Simulation summary

Formula, Case, Theory, Remark, Result
decomposition of CoCl2* to CoCl* + Cl* over Al/Co-terminated CoAl(110) in the presence of coadsorbed C2H5 (5.5 nm⁻²), 0.91 nm² surface supercell, harmonic transition-state theory on rev-vdW-DF2, "this method missed its lab check on clean surfaces' barriers; the layer rearranges into a higher form than its reference, and a lower one may exist; the saddle has no imaginary mode on a rigid slab; the search may have missed a lower arrangement of the layer", "200 °C forward rate constant, log10(k/s⁻¹) 12.1; 300 °C forward rate constant, log10(k/s⁻¹) 12.2; 400 °C forward rate constant, log10(k/s⁻¹) 12.2"
CH3CH2CH2CH* → CH3CH2CH2C* + H* on Pt(111), -, harmonic transition-state theory on optB88-vdW//rev-vdW-DF2, the same calculation in rev-vdW-DF2 missed its lab check on barriers, "200 °C forward rate constant, log10(k/s⁻¹) 10.5; 300 °C forward rate constant, log10(k/s⁻¹) 10.8; 400 °C forward rate constant, log10(k/s⁻¹) 11.1; log10 of the reverse rate constant in s⁻¹ at 300 °C, per site at unit coverages 3.8"
SiCH3(ads) → CH3(ads) + Si(ads) on Al/Cu-terminated η2-CuAl(001) in the b < c < a axis setting, -, harmonic transition-state theory on optB88-vdW//rev-vdW-DF2, the same calculation in rev-vdW-DF2 missed its lab check on barriers, "200 °C forward rate constant, log10(k/s⁻¹) 3.5; 300 °C forward rate constant, log10(k/s⁻¹) 5.1; 400 °C forward rate constant, log10(k/s⁻¹) 6.2; log10 of the reverse rate constant in s⁻¹ at 300 °C, per site at unit coverages 3.0"
Al(acac)(CH3)* → Al(CH3)* + acac* on Rh(100), acac: acetylacetonate, harmonic transition-state theory on rev-vdW-DF2, this method missed its lab check on barriers, "200 °C forward rate constant, log10(k/s⁻¹) 1.5; 300 °C forward rate constant, log10(k/s⁻¹) 3.6; 400 °C forward rate constant, log10(k/s⁻¹) 5.1; log10 of the reverse rate constant in s⁻¹ at 300 °C, per site at unit coverages 7.7"
reaction Ir(acac)(CO)2* → Ir(CH3C(O)CC(CH3)O)(CO)2* + H* on Ir(111) precovered with 23.0 B per nm², "1.61 nm² cell, acac: acetylacetonate", harmonic transition-state theory on rev-vdW-DF2, "this method missed its lab check on clean surfaces' barriers; the layer has a lower arrangement that the search missed; the search may have missed a lower arrangement of the layer; may be too fast, as any rise to the separated fragments isn't counted", "200 °C forward rate constant, log10(k/s⁻¹) -9.6; 300 °C forward rate constant, log10(k/s⁻¹) -5.5; 400 °C forward rate constant, log10(k/s⁻¹) -2.5; log10 of the fraction of gas-phase collisions with the surface that lead to reaction at 300 °C -3.0"
the reaction RuH2* + H* → RuH* + H2* on Al/Ru-terminated RuAl(110), -, harmonic transition-state theory on r2SCAN+rVV10//rev-vdW-DF2, "the same calculation in rev-vdW-DF2 missed its lab check on barriers; the energy of spin polarization is rev-vdW-DF2's; probably too high; only an estimate, as no saddle converged; the slab's lower magnetic state isn't used", "common logarithm of the rate constant of the forward reaction in s⁻¹ per site, at 200 °C and unit coverages -2.6; common logarithm of the rate constant of the forward reaction in s⁻¹ per site, at 300 °C and unit coverages 0.8; common logarithm of the rate constant of the forward reaction in s⁻¹ per site, at 400 °C and unit coverages 3.1"
dissociation of adsorbed SiH3Cl into SiH3* and Cl* on Si-terminated NbSi2(10-12) bearing 3.9 N(CH3)2 per nm², 1.53 nm² surface supercell, harmonic transition-state theory on optB88-vdW//rev-vdW-DF2, "the same calculation in rev-vdW-DF2 missed its lab check on clean surfaces' barriers; an adsorbed state may be short-lived; the layer rearranges into a higher form than its reference, and a lower one may exist; only an estimate, as no saddle converged", "200 °C forward rate constant, log10(k/s⁻¹) 6.1; 300 °C forward rate constant, log10(k/s⁻¹) 6.9; 400 °C forward rate constant, log10(k/s⁻¹) 7.4"
the reaction CH3NHCH2* → CH3NHCH* + H* on Co/Si-terminated CoSi2(110), -, harmonic transition-state theory on r2SCAN+rVV10//rev-vdW-DF2, "the same calculation in rev-vdW-DF2 missed its lab check on barriers; the barrier may be too low, as DFT didn't follow the whole path", "200 °C forward rate constant, log10(k/s⁻¹) 2.9; 300 °C forward rate constant, log10(k/s⁻¹) 4.7; 400 °C forward rate constant, log10(k/s⁻¹) 6.0; log10 of the reverse rate constant in s⁻¹ at 300 °C, per site at unit coverages 5.5"